Compound; Space group; Case; Theory; Result
Zn4ZrSb2As2; P4/mmm, #123; -; PBEsol; electronic density of states near the Fermi level (within about 0.2 eV) 0.294 states/eV per atom
lead(IV) sulfide; I4/mcm, #140; +1% biaxial strain in the (100) plane, other dimensions held; r²SCAN; "average nearest-neighbour interatomic distance 2.420 Å; minimum first-shell coordination distance d_min of S 2.075 Å; longest S bond length in the first coordination shell 2.075 Å"
BaSnTi2O6; Pmm2, #25; -; PBEsol; B_0 75 GPa
CsCl-type SiRu; -; -; r²SCAN+SOC; volume 12.4 Å3/atom